Calculated properties

[DFT (PBEsol)] ScGaO₃ (space group Cm): mean atomic volume = 11.7 Å3/atom
[DFT (PBEsol)] SnTiO₂S₂ (space group Cmmm): mean atomic volume = 15.5 Å3/atom
[DFT (PBEsol)] Y₂Mg₃Ag₅ (space group Amm2), keeping the Y₂Mg₃Cd₅ lattice: DOS near EF (about ±0.2 eV) = 0.727 states/eV per atom
[PET-OMat-S (machine-learned potential)] NiFe (space group P4/nmm), relaxed from Cmme: enthalpy of formation = -0.02 eV per atom
[DFT (PBE)] CaSrTi₂O₆ (space group Pmm2): Debye temperature from elastic wave velocities = 528.6 K
[PET-OMat-S (machine-learned potential)] Ru₂CoNiAl₄ (space group R3̄m): Voigt–Reuss–Hill shear modulus = 107.7 GPa, Young's modulus (Voigt–Reuss–Hill average) = 270.5 GPa, stiffness matrix element C11 = 334.3 GPa, stiffness matrix element C12 = 114.3 GPa, stiffness matrix element C13 = 105.0 GPa, stiffness matrix element C33 = 345.8 GPa
[DFT (PBEsol)] Ti₃SiO₈ (space group R3̄): enthalpy of formation = -2.83 eV per atom
[DFT (PBE)] ZrSSe (space group R3m) (remark: doubtful): DOS near EF (about ±0.2 eV) = 0.157 states/eV per atom
[GW (G0W0 from PBE)] ordered GeS₀.₅Te₀.₅ (space group Cm), (100) plane strained biaxially by -3%, remaining dimensions unchanged (remark: doubtful: the gap is so narrow that the bands may be crossed or inverted): theoretical energy gap = 0.14 eV
[DFT (PBE)] PdNiCuAg (space group Cm): DOS near EF (about ±0.2 eV) = 0.929 states/eV per atom, mean magnitude of the group velocity on the Fermi surface = 2.776 10⁵ m/s, spin polarisation near the Fermi level = -52.83 %, highest spin magnetic moment among all atomic sites = 0.398 Bohr magnetons
[DFT (PBE)] TiSi₄C₅ (space group R3m): theoretical energy gap = 0.93 eV
[DFT (PBEsol)] Mg2MoC2F (space group P-6m2): enthalpy of formation = -0.64 eV per atom
[DFT (PBE)] rock salt PbS, biaxially strained by -1% in the (001) plane: volumetric mass density = 7.455 g/cc, mean NN distance = 2.974 Å, d_min(S–first shell) = 2.974 Å, maximum distance from S to its first-shell neighbors = 3.012 Å, strain along the (001) plane normal = 0.267 %; vs observed: unstrained PbS (cubic, Fm-3m): density 7.5 g/cm³
[r2SCAN meta-GGA] SnWO₅ (space group Cm), biaxially strained by +1.5% in the (001) plane: cell parameter a = 12.71 Å, unit-cell edge length b = 7.267 Å, c lattice constant = 7.110 Å, volumetric mass density = 6.982 g/cc, mean NN distance = 1.904 Å, d_min(Sn–first shell) = 1.912 Å
[SevenNet-l3i5 (machine-learned potential)] MoCr₂Sn₆ (space group C222): frequency of the lowest Γ-point optical mode (negative values denote imaginary frequencies) = -41.76 cm-1
[WC] ordered MnSe₀.₅Te₀.₅ (space group P2/m): highest spin magnetic moment among all atomic sites = 4.289 Bohr magnetons